Simulation summary

* ZrCl4 adsorbed on a free monolayer of h-BN, coverage 0.74 per nm², intact: r²SCAN+rVV10 shortest nonbonded distance from adsorbate Zr to surface N 3.99 Å, largest change in Zr-Cl bond length on adsorption 0.003 Å